| Formula | Symmetry | Case | Functional | Calculated lowest direct bandgap [eV] | expt. |
|---|---|---|---|---|---|
| Ca3PI3 | Pm-3m | - | HSE06 | 2.170 | - |
| GaBO3 | R-3c | on the lattice of ScBO3 | PBEsol | 2.212 | - |
| Pb2BiNbO6 | I4/m, tetragonal | - | mBJ | 2.436 | - |
| WMoSSe3 | P3m1, trigonal | - | PBE0@PBE | 2.465 | - |
| Ca3ZnO4 | P-6m2, hexagonal | - | HSE06@PBE | 3.808 | - |
| Sr2PbTiO6 | P4mm, tetragonal | +3% [110]/[001] shear strain | PBE | 1.272 | - |
| HfPtS4 | P2/m, monoclinic | (100) plane strained biaxially by -3.6% | HSE06@PBE | 1.650 | - |
| Al2PAs | P-4m2, tetragonal | - | LDA | 1.318 | - |
| WMoSe2Te2 | P-6m2 | -2% uniaxial strain along [11-20] | HSE06@PBE | 1.429 | - |
| forsterite (magnesium orthosilicate) | - | uniaxial strain ∥ [100]: +1.6% | HSE06@PBE | 6.704 | unstrained Mg2SiO4 (forsterite, Pnma): band gap = 8.7 eV (300 K, normal-incidence specular reflectance) |
| NaSbBr4 | - | sheet, constrained to the AgSbBr4 lattice | HSE06 | 2.976 | - |
| Ba2TiZrO6 | P4/mmm, tetragonal | - | r²SCANh | 3.527 | - |
| SiGe7 | Amm2 | +2% uniaxial strain along [010], other dimensions held | HSE06 | 0.294 | - |
| NaBH8O7 | P-1 | - | HSE06@PBE | 6.321 | - |
| Cd4S2SeTe | Cm, monoclinic | (001) plane strained biaxially by -1% | HSE06@PBE | 1.145 | - |
| GeHf2O6 | C222, orthorhombic | - | HSEsol | 6.032 | - |